Calculated properties

With optB88-vdW on rev-vdW-DF2 geometries, we obtain for an ordered monolayer of the carboxylic acid C3H6O2 (R-COOH → RCOO* + ½ H2, R = ethyl) on clean Ag(111) single-crystal surface (packing density 5.56 molecules/nm², 2 per supercell) (remark: not checked against measurements) a reaction energy per molecule relative to the uncoated surface and gas-phase molecules (negative = favorable) of -0.60 eV.
With DFT (PBEsol), we obtain for a random distribution of Co on the Al sublattice of aluminum (Fm-3m) (12.0 per 100 host sites, ferromagnetic initial configuration) a crystal density of 3.43 g/cm3 and a volume change relative to the perfect crystal with the same number of lattice sites (uncertainty at least 0.5 percentage points) of -8.0 %.
With LAK on r2SCAN geometries, we obtain for Zn2SnO4 (P4122) with W on 6.25% of the Sn sites (7.7×10²⁰ cm⁻³) (periodic array of neutral dopants, at the undoped r2SCAN lattice, no spin-orbit coupling) (remark: not checked against measurements; dopant states pin the Fermi level, so the carrier count is an estimate) a M_tot per dopant of 1.1 Bohr magnetons, a magnetisation projected onto the W atom of 0.87 Bohr magnetons and a spin magnetic moment on the atoms coordinating W of 0.03 Bohr magnetons.
Calculations on the etch step *WCl2 + *Cl → WCl3(g) (the W is an adatom, and takes Cl from the terrace) on W(110) at a terrace loading of 0.9 Cl/nm² (1.13 nm² slab cell) with transition-state theory on r2SCAN+rVV10 (remark: not checked against measurements; a higher saddle may lie on the way; the products lie above the transition state) yield a lg(k/s⁻¹) for passage over the barrier at 25 °C of -11.0, a lg(k/s⁻¹) for passage over the barrier at 250 °C of -0.6 and a lg(k/s⁻¹) for passage over the barrier at 600 °C of 4.9.
Calculations on adsorbed WF6 on β-Si3N4(0001) with surface Si–H and NH densities of 6.0 and 6.0 nm⁻² (coverage 0.67 × 10¹⁴ cm⁻², molecular state) with r2SCAN+rVV10 (remark: not checked against measurements; the gap nearly closes, so it's sensitive to the cell and method) yield a binding energy to the surface (negative if bound) of -0.35 eV.
Calculations on the point defect B_i in cubic boron nitride (charge +1, D2d symmetry, local vibrational mode: the highest of 2, mainly a stretch of B-B) with RPBE at r2SCAN's lattice yield a ν_harm of 1690 cm-1.
With r2SCAN+rVV10//rev-vdW-DF2, we obtain for Ru(PF3)4 on the mixed aluminum/ruthenium-terminated RuAl (110) surface (remark: the same calculation in rev-vdW-DF2 missed its lab check; some starts fell apart, so it may be short-lived; the slab's lower magnetic state isn't used) a ΔEf [Ru(s), HF(g), PH3(g), H2(g) reference] of -11.67 eV.
Calculations on the etch step (*Br)2(*O)2(*OH)Zn → the surface without it + ZnBr2(g) (ZnBr2 leaving; once the site has reacted with 2 HBr) on clean (10-10)-oriented slab of wurtzite ZnO (1.34 nm² slab cell) with RPBE//r2SCAN+rVV10 (remark: not checked against measurements) yield an E_rxn to the isolated products of 1.33 eV and an E_des of the gaseous product of 1.46 eV.
Calculations on an additional N atom in a-TaC (averaged over cells) with r2SCAN meta-GGA (remark: not checked against measurements; the glass itself settled at a site, which makes this unsure; a cell of the glass isn't fully settled; the settled glass's own saddles weren't calculated, which makes the barrier unsure; a most stable site has a host atom moved to another place, and a lower one may have been missed; the chain of hops may not join up in DFT; a site's energy may be too low, if the glass itself settled; an unconverged hop may be higher; a learned potential made the glass) yield a zero-point energy correction to the activation energy for diffusion of 0.00 eV.
With LAK on r2SCAN geometries, we obtain for a Ga atom (neighbours O at 1.81, 1.87 and 1.90 Å; H at 1.59 Å; nearest metal Ga at 3.12 Å; 1.59 Å from the defect) at an O vacancy holding one H (charge +1; as H on metal; the missing O was bonded to 3 Ga; nearest metals Ga at 2.0 Å, Ga at 2.0 Å, Ga at 2.2 Å, Ga at 3.1 Å and Ga at 3.3 Å) in Ga2O3 with an amorphous structure (remark: such values missed their lab check; a learned potential made the glass) a quadrupole interaction constant C_Q of the ⁷¹Ga nucleus of -16.6 MHz and an EFG asymmetry parameter η of 0.87.
With r2SCAN meta-GGA, we obtain for Ru substituting for Si at the tetragonal MoSi2(110)/Ta-terminated WC-type TaN(0001) coincidence interface (solute at an Si site, 1.0 Å from the interface plane, 0.71 nm² of interface per solute atom, matching 4:9 surface unit cells, rotated 0.1°, TaN at 2.8% and 2.5% strain) (remark: not checked against measurements; an idealized interface, with no sites tried inside the TaN; may not be fully relaxed) a solute segregation energy, referenced to a substitutional site in bulk MoSi2 (negative values favour segregation) of -3.26 eV.
Calculations on the aqueous conversion of [Hf(C6H4O2)2(H2O)3] (distorted pentagonal bipyramidal, singlet, ligand bound by 4 phenolic O) to [Hf(C6H4O2)(C6H5O2)(OH)(H2O)3] (pentagonal bipyramidal, singlet, ligand bound by 3 phenolic O, protonated at phenolic O) (balanced by liquid water; ligand, in any protonation state: catecholate) with PBE0-D3(BJ)/SMD//B3LYP-D4 with no outer waters (remark: not checked against measurements) yield a Gibbs energy change under standard-state conditions at 25 °C of 11.8 kJ/mol.
With RPBE, we obtain for Mo on Si's site paired with one Si vacancy in MoSi2 (I4/mmm) (remark: the same calculation in r2SCAN missed its lab check on diffusion in compounds; a lower path may exist; uses lower magnetic states in which it wasn't relaxed) an Em along c of 2.92 eV.
With BEEF-vdW on rev-vdW-DF2 geometries, we obtain for an ordered monolayer of the carboxylic acid C9H18O2 (R-COOH → RCOO* + H*, R = octyl, H* on a surface anion) on bare hexagonal La2O3(0001) (4.99 molecules per nm², 2 per cell) (remark: this kind of calculation missed its lab check; such changes were mostly too negative; includes a rearrangement of the surface) a work function shift ΔΦ on coating (vacuum-level step, excluding band bending) of -0.40 eV.
With r2SCAN meta-GGA, we obtain for a Zn atom (bonded to 4 O; 3.67 Å from the defect) at an O vacancy holding two H (charge 0; as two H on metals; the missing O was bonded to 4 Zn; nearest metals Zn at 1.8 Å, Zn at 2.1 Å, Zn at 2.4 Å, Zn at 2.8 Å and Ga at 3.4 Å) in amorphous multicomponent oxide with In, Ga and Zn cations in a mole ratio of 1:3:6 (remark: such values missed their lab check; a learned potential made the glass) a C_Q(⁶⁷Zn) of 27.5 MHz and an EFG asymmetry parameter η of 0.51.
Calculations on a C atom (in C2H5S; bonded to 3 H and C) of reacted EtSH (split into C3H8S (with CH3 from the slab, with no bond to the surface) and H (on O)) on α-cristobalite SiO2(101) with 4.9 OCH3 per nm² (coverage 0.61 per nm²) with r2SCAN on r2SCAN+rVV10 geometries (remark: other products may be lower) yield a ground-state QTAIM charge of C of 0.04 e, a final-state Bader charge of C, including the core-hole charge of -1.10 e and an increase in the adsorbate's Bader electron population with the core hole (an overestimate of the charge transfer) of 0.12.